{"compound": "amorphous HfO2 with 6.7 OH per nm²", "system": "H2O adsorbed on a full inhibitor layer of butyltrihydroxysilane (bound by Si(nBu)(OH)3 + OH* → SiC4H11O3* + H2O; 4.2 per nm²), 1.19 nm² cell", "method": "HSE06-D3(BJ)//r2SCAN+rVV10", "remark": "r2SCAN+rVV10 missed its lab check on layers' densities and losses; one patch of a glass that a learned potential made; the reference surface relaxed to a lower form", "molecular adsorption energy (negative if bound) [eV]": -0.75}
{"compound": "O-terminated TiN(111) with 1 ML O on the sites of the next N layer and H on 1/3 of the O atoms", "system": "HfCl4 adsorbed on a full inhibitor layer of 3-hexyne (bound by hexyne + H* → C6H11*; 3.1 per nm²), less one molecule per cell,, 1.62 nm² cell, gas at 10 Pa", "method": "transition-state theory on r2SCAN+rVV10", "remark": "not checked against measurements; with estimated vibrations", "log10 of the equilibrium fractional coverage by the intact molecule, ignoring reactions (250 °C)": -8.0}
{"compound": "amorphous SiO2 with 4.1 OH per nm²", "system": "reaction O-H* + Ta(NtBu)(NMe2)3 → O-Ta(NtBu)(NMe2)2* + HNMe2 (Ta(NtBu)(NMe2)3 = (tert-butylimido)tris(dimethylamido)tantalum) at a full inhibitor layer of (dimethylamino)trimethylsilane (bound by SiMe3(NMe2) + H* → SiC3H9* + C2H7N; 2.8 per nm²), less one molecule per cell,, 1.45 nm² cell", "method": "rev-vdW-DF2//r2SCAN+rVV10", "remark": "not checked against measurements; includes a rearrangement of the surface; one patch of a glass that a learned potential made; the slab has a lower form", "shift of the transition-state energy by the inhibitor (inhibited less uninhibited surface, each at its best site) [eV]": 0.58}